First-principles data

r2SCAN-D4//ωB97X-D3(BJ) run on gas-phase silylation Rh(C2H4)2(acac) + SiH4 → Rh(C2H4)2(SiH3) + Hacac, Hacac: acetylacetone (enol), acac: acetylacetonate (remark: not checked against measurements) finished: 298 K enthalpy of the transition structure for elementary step 2 of 2 on the singlet PES relative to infinitely separated reactants = 89.8 kJ mol⁻¹
r2SCAN+rVV10 run on MoCl5 adsorbed on bare Si(100), with buckled dimers (p(2×2)), coverage 0.85 per nm², intact (remark: at best metastable, as a reacted form is lower in r2SCAN+rVV10) finished: Bader net charge on the adsorbed molecule or its fragments = -1.64 e, adsorption-induced vacuum level shift = 0.13 eV, magnitude of the net Hirshfeld spin moment on the adsorbate = 2.87 Bohr magnetons
DFT (LDA) run on rutile TiO₂, (111) film strained 25% of the way to the lattice of RhO2, space group Cmmm (remark: not checked against measurements) finished: energy of the strained cell relative to the stress-free cell = 1.9 meV per formula unit, mean in-plane stress (positive for tension) = -1.3 GPa, in-plane lattice-mismatch strain via basal parameter a (negative if compressive) = -0.68 %, in-plane strain imposed via lattice parameter c (positive = tensile) = 1.21 %
harmonic transition-state theory on optB88-vdW//rev-vdW-DF2 run on reaction Ru(Me-amd)2* + H* → Ru(Me-amd)* + HMe-amd* on Ru/Si-terminated CsCl-type RuSi(110), HMe-amd: N,N'-dimethylacetamidine, Me-amd: N,N'-dimethylacetamidinate (remark: the same calculation in rev-vdW-DF2 missed its lab check on barriers; the barrier may be far too high, as the path may not begin at the reactant's lowest pose; DFT didn't follow the whole path) finished: log10 of the forward rate coefficient in s⁻¹ per surface site at 200 °C, for unit coverages of the reactants = -10.0, log10 of the forward rate coefficient in s⁻¹ per surface site at 300 °C, for unit coverages of the reactants = -6.1, log10 of the forward rate coefficient in s⁻¹ per surface site at 400 °C, for unit coverages of the reactants = -3.4, log10 kb (s⁻¹ per site, unit coverages) at 300 °C = 0.8
DFT-PBEsol run on H interstitial in an amorphous Ta₂O₅ stack sandwiched between TiN(001) electrodes, with 5.2 more O atoms per nm², 2.4 Å from the outermost atomic plane of the electrode at interface 1, 8.6×10¹³ cm⁻² (remark: one site in one model; only its sign was checked against measurements) finished: change in electron barrier height, ΔΦB,n (positive = higher EWF) = -0.09 eV
DD-r2SCAN run on C [Fd3̄m], substitutional aluminum (Al_C), most stable geometry for each charge state finished: relaxation volume (charge state +1, electron reservoir at the VBM) = 10.1 Å³, relaxation volume in charge state +1 with the Fermi level at the conduction band minimum = 11.0 Å³, ∂E^f/∂ε_biax, (001) plane, tensile ε > 0, q = +1, EF = VBM = -529 meV/%, strain sensitivity of the defect formation energy under [110] uniaxial tensile stress, signed minimum over orientations (q = +1, Fermi level at VBM) = -291 meV/%, upper limit over orientations of the formation energy vs. tensile strain slope, uniaxial stress along [110], charge +1, Fermi energy at the valence band edge = -232 meV/%
r2SCAN+rVV10 run on perovskite-phase SrTiO₃, (111) film clamped to the lattice of SrNbO3, space group Cc, pseudocubic axes a ≤ b ≤ c (remark: not checked against measurements; omits the quantum motion that keeps real SrTiO3 non-polar) finished: mean polar displacement Δ_Ti along a = 0.119 Å, average Ti polar off-centering along b = 0.094 Å, average polar shift of Ti in the c direction = 0.094 Å
PBEsol on r2SCAN geometries run on W [Im3̄m], Fe on W's site at the top of the slip by 1/2[1-11] on (110) (remark: not checked against measurements) finished: E_seg at the site nearest the fault plane, negative for binding = -0.477 eV
ωB97M-V without VV10//ωB97X-D3(BJ) run on gaseous SbMe2(NHMe), name: dimethyl(methylamido)antimony (remark: not checked against measurements) finished: isotropic static electronic polarizability = 13.6 Å³
PBE0-D3(BJ) run on gas-phase reaction [AlMe2I]2 → 2 AlMe2I finished: ΔH_diss at 298 K = 121.5 kJ mol⁻¹, reaction entropy at 298 K and 1 bar = 194 J/(mol K)
RPBE//rev-vdW-DF2 run on the reaction PF2* → PF* + F* on Ni/Si-terminated NiSi(010) (axes b < a < c) finished: ETS − EIS, with the adsorbed reactant as initial state = 0.23 eV
RPBE//rev-vdW-DF2 run on reaction Ru(EtCp)2* → Ru(EtCp)* + (EtCp)* on Ru(0001) precovered with 10.1 H per nm², surface cell area 1.59 nm² (remark: the search may have missed a lower arrangement of the layer; the clean surface's value is doubtful; DFT didn't follow the whole path) finished: change in transition-state energy from the clean surface, with both energies relative to the gas = 0.03 eV
RPBE on r2SCAN+rVV10 geometries run on one Au atom on defect-free freestanding single-layer 1T-PtSe₂ (remark: the same calculation in r2SCAN+rVV10 missed its lab check) finished: Eb at the lowest-energy site, relative to the free atom (positive = bound) = 0.70 eV, transition-state energy relative to the isolated atom, for passage through the sheet = 1.99 eV
r2SCAN+rVV10 run on SiO₂ (amorphous, ordinary density, from bond switching), one Ne atom, most favorable site in one cell, center to nearest glass atom 3.04 Å before insertion, shortest contact after insertion 3.05 Å for Ne–O, no thermal motion (remark: the glass is a bond-switching model) finished: q_Bader(Ne) = -0.01 e, largest atomic displacement u_max (glass atoms only) = 0.02 Å, strain energy stored in the glass = 0.00 eV
a mean-field microkinetic model on optB88-vdW//rev-vdW-DF2 (worse than guessing on published processes) run on CpCo(CO)2/purge/SiH₂I₂/purge sequence for thermal CoSi ALD on the Co/Si-terminated CoSi(100) substrate, doses: 10 Pa for 2 s then 100 Pa for 10 s, with 5 s purges (remark: this model missed its lab check; growth from the precursor alone may be false; the model has no sink for the precursor's carbon, so any that stays limits growth; some by-products' volatility is assumed; no growth of CoSi, with solid SiC favoured; that may be false, as this functional puts deposition too far uphill) finished: net Co deposition per ALD cycle at 100 °C = 0.00 atoms/nm², net Si deposition per ALD cycle at 100 °C = 0.00 atoms/nm²
r2SCAN+rVV10 run on rearranged model of OH-containing a-Al₂O₃ with HF adsorbed at an areal density of 1.8 nm⁻², 1.11 nm² surface cell (remark: a rebuilt layer, which a real surface needn't reach; one patch of a glass that a learned potential made) finished: vacuum level offset between the modified and unmodified surfaces (modified minus unmodified), referenced to the bulk-like region of the slab = -0.04 eV
r2SCAN-D4/SMD//B3LYP-D4 run on the aqueous cleavage of the Si-O bond of Si(OSiH3)F2-OSiH3 (a cluster model of SiO2) by HF, 3 further explicit waters, etchant at 1 mol/L, associative path (remark: this method missed its lab check; in ωB97M-V/SMD it lies below a neighboring minimum, so is no barrier from that side) finished: G_rel of the 2nd TS (H transfer, 25 °C, reference: reactants at infinite separation) = 26.3 kJ mol⁻¹
RPBE//r2SCAN+rVV10 run on clean Si(001)-(2×1), reaction AsH3(g) → AsH2* + H* (dissociative adsorption; AsH2 goes to the Si atom and H to the Sb atom) at the two atoms of one dimer (bare Si and bare Sb), 2.36 nm² surface cell (remark: r2SCAN+rVV10 missed its lab check on barriers; a barrierless path may exist; a lower path may exist; the adsorbed state is at another site) finished: transition-state energy relative to the adsorbed state = 1.11 eV
ωB97X-D3(BJ) run on gaseous PbOCl2, name: dichlorooxolead finished: distance between the lead and oxygen atoms = 1.891 Å, center–ligand internuclear distance R(Pb–Cl) = 2.370 Å, ∠Cl–Pb–Cl = 100 deg, θ(Cl–Pb–O) = 130 deg
RPBE on r2SCAN geometries run on additional magnesium atom in the amorphous Ta₂N matrix, starting positions at the largest voids, after relaxation, mean over sites (remark: not checked against measurements; a learned potential made the glass; the glass settled further at some sites) finished: E_sol vs. bulk Mg = 0.74 eV
RPBE ΔSCF on r2SCAN+rVV10 geometries run on uncovered (111) face of iridium, C atom (bonded to H and 2 C, and to Ir of the surface; one of 6 alike) of intact adsorbed benzene, adsorption density 0.98 nm⁻² (remark: its lab check passed, but had no case like this) finished: C 1s core-level binding energy relative to EF (calibrated against one experimental peak) = 284.27 eV
PBEsol ΔSCF on r2SCAN+rVV10 geometries run on uncovered (111) face of rhodium, N atom (bonded to 2 C and Si) of intact adsorbed SiH(NMe2)3, adsorption density 1.01 nm⁻² (remark: its lab check passed, but had no case like this; partly dissociated, with a bond stretched by over 18%; at best metastable, as a reacted form is lower) finished: N 1s core-level binding energy relative to EF (calibrated against one experimental peak) = 397.98 eV
r2SCAN+rVV10 run on polar orthorhombic (Pca21) HfO2 with Al on 6.25% of the cation sites and compensating vacancies on 1.56% of the O sites, clamped to the polar phase's (111) plane at +3% biaxial strain, in its own lowest orientation, one quasi-random Hf30Al2O63 cell (remark: the best-oriented polar phase is strongly distorted) finished: mean Al charge state from Bader partitioning, positive for electron loss = 2.59 e, mean Hf charge state from Bader partitioning, positive for electron loss = 2.73 e, mean O charge state from Bader partitioning, positive for electron loss = -1.38 e
r2SCAN-D4//ωB97X-D3(BJ) run on gas-phase reaction Mo(CO)5 + Si(NH2)4 → MoH(NHSi(NH2)3)(CO)5, second reactant: a molecular model of an amino group; surface modeled: silicon nitride (remark: not checked against measurements; the pair has a much lower bound form, so the molecule may stay on the site instead; the product's new H bridges the metal and a ligand's carbon) finished: molar reaction enthalpy ΔrH at T = 298 K = 58.2 kJ mol⁻¹